Simulation summary

With SevenNet-0 (machine-learned potential), we obtain for Ti₂CAs [No. 166] (remark: doubtful: it relaxed to a cell whose proportions differ from the given one's by over 8%; without LO-TO splitting) a highest zone-center phonon of 501 cm-1. Calculations on magnesium cadmium mercury selenide (MgCd₂Hg₂Se₅) [No. 119] (-3.6% [110] uniaxial strain, lateral dimensions fixed) with HSE06 hybrid DFT yield a calculated band gap of 0.9 eV. Calculations on hexagonal Laves phase WBe₂ with PBEsol+SOC yield a density of states within about 0.4 eV of the Fermi level of 0.234 states/eV per atom. With MACE-MPA-0 (machine-learned potential), we obtain for HgAu₂GeS₂Te₂ [No. 5] (remark: doubtful: it relaxed to a cell whose proportions differ from the given one's by over 8%) a lowest optical phonon at the zone centre (negative if imaginary) of 22.17 cm⁻¹. Calculations on MoNa₂OF₅ [No. 107] with BEEF-vdW yield a magnetic moment of 0.1 μB/atom. With PET-OMat-S (machine-learned potential), we obtain for La3FeIn [P4mm] a formation energy of -0.2 eV/atom. Calculations on TiWPtAl₃ intermetallic [No. 38] (-3% [010] uniaxial strain) with GGA-PBEsol (remark: without LO-TO splitting) yield a highest zone-center phonon of 375 cm-1. Calculations on ZrVSn [P4/nmm] with optB88-vdW yield a density of states within about 0.2 eV of the Fermi level of 0.558 states/eV per atom. With r2SCAN meta-GGA, we obtain for Sb3AlNAs3 [Cm] (-3% biaxial strain in the (001) plane) (remark: doubtful: it relaxed to a cell whose proportions differ from the given one's by over 8%; without LO-TO splitting) a highest zone-center phonon of 683 cm-1. Calculations on magnesium mercury zinc sulfide (Mg₃HgZn₄S₈) [No. 156] with r2SCAN meta-GGA yield a formation energy of -1.1 eV/atom. With PET-MAD-S 1.6 (machine-learned potential), we obtain for SiSe₂ [No. 122] a mean lattice thermal conductivity at 300 K of 6.774 W/(m K), a lattice thermal conductivity across the c axis at 300 K of 6.197 W/(m K), a lattice thermal conductivity along the c axis at 300 K of 7.927 W/(m K) and a mean lattice thermal conductivity at 300 K with a single isotope of each element of 7.112 W/(m K). With r2SCAN meta-GGA, we obtain for NbCo₄Ag intermetallic [No. 216] (remark: doubtful) a formation energy of 0.1 eV/atom. Calculations on In₂PdNi intermetallic [No. 123] (+6.75% shear deformation between [001] and [100]) with HSE06 hybrid DFT yield a lowest optical phonon at the zone centre (negative if imaginary) of 53.83 cm⁻¹. Calculations on NaAgGa2S2Te2 [C2] (on the lattice of NaAgAl2S2Te2) with HSE06 hybrid DFT yield a calculated band gap of 2.3 eV. Calculations on IrNaSSe [No. 160] with HSE06 hybrid DFT yield a calculated band gap of 1.3 eV. With GGA-PBEsol, we obtain for barium magnesium platinum oxide (BaMgPtO₃) [No. 12] a volume of 15 Å³/atom. Calculations on BeLi₂SiTe₄ [No. 82] with r2SCAN+D3(BJ)-ATM yield a hole mass (harmonic mean over directions) of 0.378 m_e. With r2SCAN meta-GGA, we obtain for Ga₂AgCuS₂Se₂ [No. 1] (fixed CuAgIn₂S₂Se₂ cell) a lowest optical phonon at the zone centre (negative if imaginary) of 44.33 cm⁻¹. Calculations on WPtCu intermetallic [No. 129] with MACE-MPA-0 (machine-learned potential) (remark: without LO-TO splitting) yield a highest zone-center phonon of 206 cm-1. With rMS-RPBEl, we obtain for vanadium molybdenum silicide (V₂MoSi₂) [No. 127] a formation energy of -0.4 eV/atom. With GGA-PBEsol, we obtain for GeSiO₄ [No. 82] a calculated band gap of 4.8 eV. Calculations on magnesium zinc selenide (MgZnSe₂) [No. 166] ((0001)-plane biaxial strain: -1%) with GGA-PBEsol (remark: without LO-TO splitting) yield a highest zone-center phonon of 274 cm-1. With DFT-LDA, we obtain for Sc2AsTe [R-3m] a volume of 22 Å³/atom. With PET-OMat-S (machine-learned potential), we obtain for GeSi₃C₃Sn [No. 38] a shear modulus (Hill average) of 88.16 GPa, a Young's modulus (Hill average) of 216.1 GPa, a Poisson's ratio (Hill average) of 0.226, a Vickers hardness (empirical estimate) of 13.31 GPa, a longitudinal speed of sound in a polycrystal of 7.411 km/s and a transverse speed of sound in a polycrystal of 4.411 km/s. Calculations on yttrium zirconium scandium phosphide (Y₂ZrScP₂) [No. 71] with r2SCAN meta-GGA (remark: without LO-TO splitting) yield a highest zone-center phonon of 264 cm-1. Calculations on lithium chromium selenide (LiCrSe₂) [No. 160] with r2SCAN meta-GGA yield a volume of 20 Å³/atom. With r2SCAN+rVV10, we obtain for GeSc2Te4 [R3m] (remark: without LO-TO splitting) a highest zone-center phonon of 251 cm-1. With SG4, we obtain for zirconium platinum silicide (ZrPtSi₂) [No. 166] a density of states within about 0.2 eV of the Fermi level of 0.239 states/eV per atom, a mean Fermi velocity of 6.019 10⁵ m/s, a Drude plasma energy (mean over directions) of 3.964 eV, a Drude plasma energy (in the basal plane) of 3.833 eV, a Drude plasma energy (along c) of 4.214 eV and a resistivity times mean free path, ρλ (mean over directions) of 21.02 10⁻¹⁶ Ω m². With r2SCAN meta-GGA, we obtain for magnesium scandium hafnium nitride (MgSc₂HfN₄) [No. 10] (+3% [100] uniaxial strain) (remark: doubtful: the gap is so narrow that the bands may be crossed or inverted) a calculated band gap of 0.1 eV. Calculations on ZnHg3S4 [P-43m] with r2SCAN meta-GGA yield a density of 6.790 g/cm³, a mean distance to the nearest neighbour of 2.431 Å, a lattice constant a of 5.794 Å, a mean distance from Zn to its 4 nearest neighbours of 2.350 Å and a mean distance from Hg to its 4 nearest neighbours of 2.566 Å. With r2SCAN+rVV10, we obtain for BaInN [P4/nmm] a formation energy of -0.6 eV/atom. With HSE06 hybrid DFT, we obtain for cesium potassium zinc antimonide (Cs₂K₂ZnSb₂) [No. 166] a volume of 48 Å³/atom.